Q: What does rev-vdW-DF2 give for the saddle-point configuration for an inward P hop at the Pt(111) surface (between the most favorable on-surface site and the most favorable site in the first 2.15 Å below the surface, 2.1 P atoms/nm²) (remark: the highest saddle may be that of a move along the surface)?
A: The height of the phosphorus atom over the uppermost atoms of the pristine surface is 0.68 Å, the nearest-neighbor P–Pt distance is 2.13 Å and the net charge on phosphorus (Bader partitioning) is 0.65 e.

Q: What does rev-vdW-DF2 give for the saddle-point configuration for an inward P hop at the Pd(111) surface (between the most stable absorbed states of P at depths ≤ 2.15 Å and 2.15–4.3 Å, at 1.7 atoms/nm²)?
A: The height of the phosphorus atom over the uppermost atoms of the pristine surface is -2.13 Å, the nearest-neighbor P–Pd distance is 2.02 Å and the net charge on phosphorus (Bader partitioning) is 1.02 e.